elpasolite CLLC [Fm-3m, #225] by r2SCAN+rVV10 -> mass density 3.47 g cm⁻³, ΔE vs. competing phases 14 meV atom⁻¹, E_coh 4.06 eV atom⁻¹; vs experimental value: Cs2LiLaCl6 (elpasolite, Fm-3m): density 3.3 g/cm³ (single crystal, Ce-doped)